{"formula": "HgAs₂O₆", "sg": "No. 162", "case": "(101̄2) slab", "xc": "r²SCAN", "IP [eV]": 7.63}